First-principles data

MACE-MPA-0 (machine-learned potential) gives a (001) slab of marrite (AgPbAsS3) (d_slab = 7.3 Å) an E_surf of 0.2 J m⁻². r2SCAN+SOC predicts that a Cd2HgSSe2(11-20) slab in P3m1, trigonal (d_slab = 6.4 Å) (remark: doubtful: it includes the strain energy of another functional's geometry) has an E_surf of 0.4 J m⁻². MS0 gives a FeCoPt(100) slab in I4mm, tetragonal (d_slab = 4.0 Å) (remark: doubtful: it includes the strain energy of another functional's geometry) an E_surf of 2.3 J m⁻². HSE gives a Pd5Se4(010) slab in P21/c, monoclinic (d_slab = 9.2 Å) (remark: doubtful: it includes the strain energy of another functional's geometry) an E_surf of 0.8 J m⁻².